First-principles data

intermediate in the aqueous cleavage of the Si-O bond of Si(OSi(OH)3)2(OH)-OSi(OH)3 (a cluster model of SiO2) by HF, 3 further explicit waters, etchant at 1 mol/L, associative path; at this point: adduct; B3LYP-D4/C-PCM; length of the Si–O bond to the leaving group: 1.665 angstrom; length of the new Si-F bond: 1.811 angstrom; angle of the new bond relative to the bond to the leaving group: 87 °
first transition state in the aqueous cleavage of the Si-O bond of Si(OH)-O at a corner of the prism Si6O9, on the edge between its two triangles, whose other corners bear H (a cluster model of SiO2) by F⁻, 3 further explicit waters, etchant at 1 mol/L, associative path; at this point: Si-F forms; B3LYP-D4/C-PCM; length of the Si–O bond to the leaving group: 1.642 angstrom; imag. freq. (abs. value): 158 1/cm; Si-F distance (forming bond): 2.348 angstrom; ∠(incoming group···central atom–leaving group): 82 °
second saddle point on the path by which water, aided by H3PO4, cleaves the Si–O bond of the SiO2 model compound Si(OH)3-OSi(OH)F2 in aqueous solution, 3 further explicit waters, etchant at 1 mol/L, associative path; at this point: H transfer; B3LYP-D4/C-PCM; length of the Si–O bond to the leaving group: 1.771 angstrom; imag. freq. (abs. value): 605 1/cm
transition state in the aqueous cleavage of the Si-O bond of SiH3-OSiH3 (a cluster model of hydrogen silsesquioxane) by H3PO4, 3 further explicit waters, etchant at 1 mol/L, direct path with no adduct; at this point: Si-O forms, Si-O breaks and 3 H transfers; B3LYP-D4/C-PCM; length of the Si–O bond to the leaving group: 1.797 angstrom; imag. freq. (abs. value): 593 1/cm; Si-O distance (forming bond): 2.023 angstrom; ∠(incoming group···central atom–leaving group): 175 °
the third transition state in the aqueous cleavage of the Si-O bond of Si(OH)3-OTi(OH)3 (a cluster model of a silicate of Ti) by HF with H3O⁺, 3 further explicit waters, etchant at 1 mol/L, its parts already together, associative path; at this point: H transfer; B3LYP-D4/C-PCM; length of the Si–O bond to the leaving group: 1.809 angstrom; imag. freq. (abs. value): 717 1/cm
transition state of the gas-phase ligand exchange Ir(acac)(CO)2 + SiH3N(CH3)2 → Ir(N(CH3)2)(CO)2 + SiH3OC(CH3)(CHC(CH3)(O)), singlet path, step 1 of 2; acac: acetylacetonate; ωB97X-D3(BJ); d(Si–O) for the bond formed by the reaction: 2.07 angstrom; Mayer bond order (MBO) of the Si–O bond created during the reaction: 0.47
first transition state in the aqueous cleavage of the Si-O bond of Si(OH)3-OH by H2PO4⁻, 3 further explicit waters, etchant at 1 mol/L, associative path; at this point: Si-O forms and H transfer; B3LYP-D4/C-PCM; length of the Si–O bond to the leaving group: 1.735 angstrom; imag. freq. (abs. value): 691 1/cm; Si-O distance (forming bond): 1.909 angstrom; ∠(incoming group···central atom–leaving group): 86 °
second intermediate in the aqueous cleavage of the Si-O bond of Si(OSiH3)(OH)2-OSiH3 (a cluster model of SiO2) by water (helped by HF), 3 further explicit waters, etchant at 1 mol/L, associative path; at this point: adduct; B3LYP-D4/C-PCM; length of the Si–O bond to the leaving group: 1.649 angstrom
the second intermediate in the aqueous cleavage of the Si-O bond of Si(OH)3-OAl(OH)3⁻ (a cluster model of a silicate of Al) by acid hydrolysis with H3O⁺, 3 further explicit waters, etchant at 1 mol/L, associative path; at this point: adduct; B3LYP-D4/C-PCM; length of the Si–O bond to the leaving group: 1.860 angstrom
first transition state in the aqueous cleavage of the Si-O bond of Si(OH)-O at a bridgehead of the cage Si(OSiH2O)3SiH (a cluster model of SiO2) by HF, 3 further explicit waters, etchant at 1 mol/L, associative path; at this point: Si-F forms and H transfer; B3LYP-D4/C-PCM; length of the Si–O bond to the leaving group: 1.642 angstrom; imag. freq. (abs. value): 184 1/cm; Si-F distance (forming bond): 2.217 angstrom; ∠(incoming group···central atom–leaving group): 81 °
reactant complex of the gas-phase ligand exchange Cu(dmap)2 + SiH2Cl2 → Cu(dmap)Cl + SiH2ClOCH(CH2N(CH3)2)(CH3), doublet; dmap: 1-dimethylamino-2-propoxide; ωB97X-D3(BJ); d(Si–O) for the bond formed by the reaction: 1.88 angstrom; Mayer bond order (MBO) of the Si–O bond created during the reaction: 0.59
third transition state in the aqueous cleavage of the Si-O bond of Si(OSiH3)2(OH)-OSiH3 (a cluster model of SiO2) by acid hydrolysis with H3O⁺, 3 further explicit waters, etchant at 1 mol/L, associative path; at this point: Si-O breaks and H transfer; B3LYP-D4/C-PCM; length of the Si–O bond to the leaving group: 2.000 angstrom; imag. freq. (abs. value): 459 1/cm
first transition state in the aqueous cleavage of the Si-O bond of Si(OH)3-OPO(OH)2 (a cluster model of phosphosilicate glass) by H3PO4, 3 further explicit waters, etchant at 1 mol/L, associative path; at this point: Si-O forms; B3LYP-D4/C-PCM; length of the Si–O bond to the leaving group: 1.658 angstrom; imag. freq. (abs. value): 112 1/cm; Si-O distance (forming bond): 2.205 angstrom; ∠(incoming group···central atom–leaving group): 83 °
fourth transition state in the aqueous cleavage of the Si-O bond of SiF3-OB(OH)3⁻ (a cluster model of borosilicate glass) by OH⁻, 3 further explicit waters, etchant at 1 mol/L, associative path; at this point: Si-O breaks; B3LYP-D4/C-PCM (remark: continuum solvation is poor at so high a charge); length of the Si–O bond to the leaving group: 2.532 angstrom; imag. freq. (abs. value): 92 1/cm
the sixth transition state in the aqueous cleavage of the Si-O bond of Si(NH2)3-OSiH3 (a cluster model of silicon oxynitride) by water (helped by H3PO4), 3 further explicit waters, etchant at 1 mol/L, associative path; at this point: Si-O breaks and H transfer; B3LYP-D4/C-PCM; length of the Si–O bond to the leaving group: 2.467 angstrom; imag. freq. (abs. value): 108 1/cm
post-reaction complex for the gas-phase silyl transfer Nb(CH3O)5 + Si2H6 → Nb(CH3O)4(SiH3) + SiH3OCH3, spin-zero state; ωB97X-D3(BJ); d(Si–O) for the bond formed by the reaction: 1.75 angstrom; Mayer bond order (MBO) of the Si–O bond created during the reaction: 0.75
second transition state in the aqueous cleavage of the Si-O bond of Si(NHSiH3)2(OH)-OSiH3 (a cluster model of silicon oxynitride) by OH⁻, 3 further explicit waters, etchant at 1 mol/L, associative path; at this point: Si-O breaks; B3LYP-D4/C-PCM; length of the Si–O bond to the leaving group: 2.452 angstrom; imag. freq. (abs. value): 105 1/cm
transition state of the gas-phase ligand exchange Ir(acac)(CO)2 + Si2H6 → IrH(CO)2 + CH3C(O)CHC(CH3)OSiH2SiH3, singlet path, step 2 of 2; acac: acetylacetonate; ωB97X-D3(BJ); d(Si–O) for the bond formed by the reaction: 1.89 angstrom; Mayer bond order (MBO) of the Si–O bond created during the reaction: 0.59
intermediate in the aqueous cleavage of the Si-O bond of Si(CH=CH2)(OH)2-OSiH3 (a cluster model of a low-k film or a silane's monolayer) by F⁻, 3 further explicit waters, etchant at 1 mol/L, associative path; at this point: adduct; B3LYP-D4/C-PCM; length of the Si–O bond to the leaving group: 1.786 angstrom; length of the new Si-F bond: 1.756 angstrom; angle of the new bond relative to the bond to the leaving group: 175 °
the fifth transition state in the aqueous cleavage of the Si-O bond of SiF3-OSi(OH)3 (a cluster model of SiO2) by water (helped by NH3), 3 further explicit waters, etchant at 1 mol/L, associative path; at this point: Si-O breaks; B3LYP-D4/C-PCM; length of the Si–O bond to the leaving group: 2.442 angstrom; imag. freq. (abs. value): 50 1/cm
first intermediate (INT1) of the Si(OSiH3)2Cl-OSiH3 + HF2⁻ reaction in water (Si–O bond cleavage, cluster model of SiO2), 3 further explicit waters, etchant at 1 mol/L, associative path; at this point: adduct; B3LYP-D4/C-PCM; length of the Si–O bond to the leaving group: 1.632 angstrom; length of the new Si-F bond: 1.730 angstrom; angle of the new bond relative to the bond to the leaving group: 92 °
first intermediate in the aqueous cleavage of the Si-O bond of Si(OH)-O at a corner of the prism Si6O9, on the edge between its two triangles, whose other corners bear H (a cluster model of SiO2) by water (helped by H3PO4), 3 further explicit waters, etchant at 1 mol/L, associative path; at this point: adduct; B3LYP-D4/C-PCM; length of the Si–O bond to the leaving group: 1.660 angstrom
first intermediate in the aqueous cleavage of the Si-O bond of Si(OH)2F-OSiH3 (a cluster model of SiO2) by water (helped by acetic acid), 3 further explicit waters, etchant at 1 mol/L, associative path; at this point: adduct; B3LYP-D4/C-PCM; length of the Si–O bond to the leaving group: 1.651 angstrom
reactant complex of the gas-phase reaction Si(CH3)3(OCH3) + Si(O)(OSiH3)2 → Si(CH3)3(OSi(OCH3)(OSiH3)2), singlet; second reactant: a molecular model of a silanone, which is an Si=O; surface modeled: silica; ωB97X-D3(BJ); Si–O distance (bond broken in the reaction): 1.77 angstrom; MBO(Si–O) for the bond broken during the reaction: 0.73; Si–O bond length (shorter bond formed by the reaction): 1.80 angstrom; Si–O bond order (Mayer) for the shorter of the bonds formed in the reaction: 0.64; bond distance d_Si–O of the longer bond created by the reaction: 2.94 angstrom; silicon–oxygen Mayer bond order for the longer bond formed during the reaction: 0.07
transition state of the gas-phase reaction CH3C(O)OH + Si(OCH3)(OSiH3)3 → CH3OH + Si(OSiH3)3(OC(O)(CH3)), singlet path; second reactant: a molecular model of a methoxy group; surface modeled: silica; ωB97X-D3(BJ); Si-O distance (forming bond): 1.80 angstrom; Mayer bond order of the forming Si-O bond: 0.80
the first transition state in the aqueous cleavage of the Si-O bond of Si(OH)2F-OH by HF2⁻, 3 further explicit waters, etchant at 1 mol/L, associative path; at this point: Si-F forms and H transfer; B3LYP-D4/C-PCM; length of the Si–O bond to the leaving group: 1.646 angstrom; imag. freq. (abs. value): 175 1/cm; Si-F distance (forming bond): 2.270 angstrom; ∠(incoming group···central atom–leaving group): 80 °
gas-phase reaction Si(OCH3)3(CH2CH2CH3) + cyclo[NHSiH2NHSiH2] → Si(OCH3)2(CH2CH2CH3)(cyclo[NSiH2NHSiH2]) + CH3OH, second reactant: a molecular model of a silazane ring of two Si; surface modeled: silicon nitride; ωB97X-D3(BJ); distance between the Si and O atoms of the reacting bond in the first reactant: 1.64 angstrom; Si-O Mayer BO (reacting bond, reactant 1): 1.21; atomic charge of Si in the first reactant from Hirshfeld population analysis: 0.51 e
intermediate in the aqueous cleavage of the Si-O bond of Si(OSi(OH)3)(OH)2-OSi(OH)3 (a cluster model of SiO2) by F⁻, 3 further explicit waters, etchant at 1 mol/L, associative path; at this point: adduct; B3LYP-D4/C-PCM; length of the Si–O bond to the leaving group: 1.732 angstrom; length of the new Si-F bond: 1.739 angstrom; angle of the new bond relative to the bond to the leaving group: 178 °
transition state in the aqueous cleavage of the Si-O bond of Si(CH3)3-OSiH3 (a cluster model of a low-k organosilicate) by water (helped by acetic acid), 3 further explicit waters, etchant at 1 mol/L, direct path with no adduct; at this point: Si-O forms, Si-O breaks and H transfer; B3LYP-D4/C-PCM; length of the Si–O bond to the leaving group: 2.082 angstrom; imag. freq. (abs. value): 90 1/cm; Si-O distance (forming bond): 1.967 angstrom; ∠(incoming group···central atom–leaving group): 177 °
activated complex in the gas-phase reaction between Si(CH3)3(OCH3) and HOSiH2OSiH2OH yielding Si(CH3)3(OSiH2OSiH2OH) and CH3OH, singlet path; second reactant: a molecular model of a pair of neighbouring silanols; surface modeled: silica; ωB97X-D3(BJ); Si···O separation in the bond undergoing cleavage: 1.85 angstrom; MBO of the breaking Si–O bond: 0.70; H···O separation in the bond undergoing cleavage: 1.44 angstrom; MBO of the breaking H–O bond: 0.21; Si-O distance (forming bond): 2.09 angstrom; Mayer bond order of the forming Si-O bond: 0.48
first intermediate in the aqueous cleavage of the Si-O bond of Si(OH)3-OGe(OH)3 (a cluster model of SiGe's oxide) by HF2⁻, 3 further explicit waters, etchant at 1 mol/L, associative path; at this point: adduct; B3LYP-D4/C-PCM; length of the Si–O bond to the leaving group: 1.658 angstrom; length of the new Si-F bond: 1.774 angstrom; angle of the new bond relative to the bond to the leaving group: 92 °
intermediate in the aqueous cleavage of the Si-O bond of Si(OH)2-O in the ring Si(OH)2O(SiH2O)3 (a cluster model of SiO2) by HF2⁻, 3 further explicit waters, etchant at 1 mol/L, associative path; at this point: adduct; B3LYP-D4/C-PCM; length of the Si–O bond to the leaving group: 1.684 angstrom; length of the new Si-F bond: 1.779 angstrom; angle of the new bond relative to the bond to the leaving group: 89 °